When Li2FeF4 (space group C2/m) is calculated with r2SCAN+U, the theoretical density is 3.24 g/cm^3 and the formation energy ΔEcp relative to the most competing phases is 106 meV per atom.